Calculated properties

crystal, space group, case, theory, remark, result
tetragonal Sr2FeO2F2, I4/mmm, -, PBEsol+SOC, -, D(E) averaged from about 0.2 eV below to about 0.2 eV above EF 0.330 states/eV per atom; highest spin magnetic moment among all atomic sites 2.943 μB; magnitude of the largest atomic orbital magnetic moment 0.043 μB
orthorhombic SrMgZn2Ga, Imm2, -, r2SCAN meta-GGA, -, ΔHf -0.29 eV per atom
C3FN, P21/m, -, r2SCAN+D3(BJ), without LO-TO splitting, top zone-centre optical mode 2419 cm^-1
tetragonal Ga2SiTe, I-42d, [001] axis strained uniaxially by +2%, DFT (PBEsol), doubtful, total (electronic + ionic) dielectric constant 17.1
tetragonal Cs2NaAuO, P4/mmm, -, r2SCAN meta-GGA, doubtful, harmonic average of the effective mass of holes over crystal directions 1.308 m_0
trigonal Hf2Sn3S10, P-3m1, -, r2SCAN meta-GGA, -, ε∞ (isotropic average) 6.950; directionally averaged long-wavelength refractive index 2.636; birefringence n∥ − n⊥ relative to the optic axis -0.596
cubic CaCdAl4, F-43m, -, PET-OMAD-S (machine-learned potential), without LO-TO splitting, top zone-centre optical mode 375 cm^-1
tetragonal KNaCdSe2, I-4m2, -, DFT-LDA, -, K0 32 GPa